Formula & Symmetry & Method & Remark & Highest zone-center phonon frequency [cm⁻¹] \\
\hline
NaBe4P3 & Cmcm, No. 63 & r²SCAN+rVV10 & without LO-TO splitting & 629 \\